DFT results

DFT (r2SCAN) gives CaIn2F8 (C2/m) an electron effective mass of 0.59 m_0.

r²SCAN+rVV10 predicts that Nd3CuSnSe7 (P63) has an electron effective mass of 0.77 m_0.

r²SCAN+U gives Li3Ni2Co2O8 (P-1) an electron effective mass of 5.00 m_0.

r²SCAN+U predicts that SrCaMnTiO6 (P4mm) has an electron effective mass of 0.43 m_0.